Calculated properties

## the gas-phase dissociative ionization e⁻ + LaOF → LaF⁺ + O + 2 e⁻
ωB97M-V//ωB97X-D3(BJ) results
remark: not checked against measurements
thermochemical onset at 0 K: 12.77 eV

## interstitial H in amorphous In-Ga-Zn oxide (In:Ga:Zn = 10:1:1), mean over sites
HISS results
remark: a learned potential made the glass; not checked against measurements; in r2SCAN it would probably ionise first at some sites
lowest single-jump barrier, M–H → M′–H, charge -1: 0.92 eV

## gaseous tris(acetylacetonato)rhodium (Rh(acac)3), C atom (bonded to 3 H and C; one of 6 alike), isolated gas-phase molecule
HSE06 ΔSCF on r2SCAN+rVV10 geometries results
remark: its lab check passed, but lacked some of these elements
C 1s binding energy (referenced to the vacuum level, calibrated to one measured line): 290.42 eV
XPS chemical shift of C 1s vs. C bonded to 4 H in CH₄(g): -0.42 eV

## interstitially dissolved F at the (103)[010] symmetric tilt boundary in C11b MoSi₂, most stable site, solute coverage of 1 atom per 0.99 nm²
r²SCAN results
solute-to-nearest-Si distance for the F solute: 1.63 Å
solute-to-nearest-Mo distance for the F solute: 2.05 Å
Bader charge on the F solute atom: -0.98 e
Voronoi volume of the F solute: 11.0 Å3